- 4H-SiC, W interstitial (Wᵢ), 4H polytype, charge +1, spin 1/2, about C3v symmetry, nucleus: C with 4 Si at 1.88 to 1.89 Å, 5.06 Å from the atom with the most spin, mean of 3 alike: r²SCAN on HSE06 geometries site spin magnetisation (Voronoi-cell integration) 0.006 electrons
- β-Si₃N₄, Pt substitutional on Si (Pt_Si), charge -1, spin 1/2, about C1 symmetry, nucleus: Si with 4 N at 1.65 to 1.75 Å, 3.09 Å from the atom with the most spin: HSE06 site spin magnetisation (Voronoi-cell integration) 0.002 electrons, integrated s spin density inside the atomic PAW sphere 0.001 electrons, net p-electron spin within the atom's projector augmented-wave sphere 0.001 electrons
- diamond cubic Si (Fd3̄m, no. 227), Ga–vacancy pair (Ga_Si–V_Si), charge -1, spin 1, about C3v symmetry, nucleus: Si with 4 Si at 2.35 to 2.37 Å, 2.37 Å from the atom with the most spin, mean of 6 alike: PBEsol on HSE06 geometries site spin magnetisation (Voronoi-cell integration) 0.044 electrons
- sinoite (Si₂N₂O), Ti substitutional on Si (Ti_Si), charge -1, spin 1/2, about C1 symmetry, nucleus: Si with 1 O at 1.63 Å and 3 N at 1.67 to 1.74 Å, 3.23 Å from the atom with the most spin: HSE06 site spin magnetisation (Voronoi-cell integration) 0.006 electrons, integrated s spin density inside the atomic PAW sphere 0.003 electrons, net p-electron spin within the atom's projector augmented-wave sphere 0.003 electrons, Nd↑ − Nd↓ in the atom's PAW sphere 0.001 electrons